First-principles data

InGaZnO4 (amorphous, low density, 4.75 g/cm³), Zn atom (bonded to 4 O; 3.92 Å from the defect) at interstitial H (charge +1; as a hydroxyl; nearest metals Ga at 2.4 Å, In at 2.7 Å, Zn at 2.9 Å, In at 2.9 Å and Zn at 3.2 Å) by LAK on r²SCAN geometries (remark: such values missed their lab check; a learned potential made the glass) -> quadrupole coupling C_Q of ⁶⁷Zn 43.7 MHz